Simulation summary

ThTaN3 in Pnma, species: O2 by DFT-r2SCAN → energy released on O2 uptake 7.42 eV per molecule, relative mass taken up as O2 in the first step 7.0 %